formula, system, method, remark, "base-10 log of the elementary-step rate constant, in s⁻¹, from the adsorbed initial state at 300 °C", "base-10 log of the elementary-step rate constant, in s⁻¹, from the adsorbed initial state at 400 °C"
α-cristobalite SiO2(101) surface with 4.9 single silanol groups/nm², "reaction B-O-H* + InMe3 → B-O-InMe2* + CH4 (next cycle's ligand exchange; following O-H* + BCl3 → O-BCl2* + HCl and then O-BCl2* + H2O → O-BCl(OH)* + HCl and then O-BCl(OH)* + H2O → O-B(OH)2* + HCl; the grafted B is bonded to one O of the surface), slab area 1.63 nm² per cell", transition-state theory on r2SCAN+rVV10, this method missed its lab check on barriers, 7.8, 8.5
H-terminated Si(100)-(2×1) with one H per dimer atom, "reaction Si-H* + BMe3 → Si-BMe2* + CH4 (ligand exchange on a hydrogen-ended surface), slab area 1.18 nm² per cell", transition-state theory on HSE06-D3(BJ)//r2SCAN+rVV10, not checked against measurements, 2.1, 3.4